Compound & System & Method & Remark & Result \\
\hline
Si$_{0.5}$Ge$_{0.5}$(100) with Si–OH and Ge–H on every dimer, alternating sides along the dimer row & Mo atom (in F6Mo; bonded to 6 F, and to Ge of the surface) of reacted MoF6 (split into F5Mo (on Ge) and F (on Si)), coverage 0.82 per nm² & HSE06 ΔSCF on r2SCAN+rVV10 geometries & its lab check passed, but had no case like this; one random arrangement of the alloy; its calibration, in a metal, may not carry over; other products may be lower; less sure, as electrons probably drifted into a level that the hole pulls down; functionals disagree widely; less sure for a transition metal in a compound & BE(Mo 3d5/2) relative to E$_{vac}$ of the surface prior to adsorption (single-line experimental calibration) 236.95 eV \\
Mo(110)/monoclinic HfO$_2$(010)/Mo(110) stack & Mo atom (bonded to 1 O at 2.23 Å and 10 Mo at 2.65 to 3.26 Å; 3.1 Å from the defect's centre; in the electrode's outer plane) at H on O's site (1.8 Å into the monoclinic HfO2(010) from the electrode's outer plane) in a stack & PBEsol ΔSCF on r2SCAN geometries & atoms' shifts narrowly missed their lab check; one small model of the interface; atoms move off their sites & Mo 3d5/2 core-electron binding energy (CEBE) from the Fermi level, with one-line calibration to experiment 228.11 eV; Mo 3d core-electron binding energy (CEBE) minus its mean inside the electrode without the defect -0.08 eV; initial-state component of the Mo 3d binding-energy shift, referenced to the average peak position inside the electrode in the defect-free structure 0.06 eV; screening contribution to the Mo 3d binding-energy shift, referenced to the average inside the electrode of the defect-free stack -0.14 eV \\
p(2×1)-O/Mo(110) (0.5 ML, threefold hollow) & surface Mo atom (bonded to 2 O and 10 Mo, and to N of the adsorbate; 1.0 Å below the adsorbate-free surface's top heavy atom) beside the adsorbed product of the step SiH3(NiPr2) → SiH3* + NiPr2*, coverage 0.89 per nm² & RPBE ΔSCF on r2SCAN+rVV10 geometries & its lab check passed, but had no case like this; the product may have lower forms & E$_B$(Mo 3d5/2) (E$_F$ = 0, calibrated to one experimental line) 228.31 eV; Mo 3d5/2 binding energy shift relative to the substrate peak 0.41 eV \\
pristine tantalum (110) substrate & Mo atom (bonded to 5 Cl, and to 4 Ta of the surface) of intact adsorbed MoCl5, coverage 0.81 per nm² & r2SCAN ΔSCF on r2SCAN+rVV10 geometries & its lab check passed, but had no case like this; its calibration, in a metal, may not carry over; at best metastable, as a reacted form is lower; less sure for a transition metal in a compound & E$_B$(Mo 3d5/2) (E$_F$ = 0, calibrated to one experimental line) 227.67 eV \\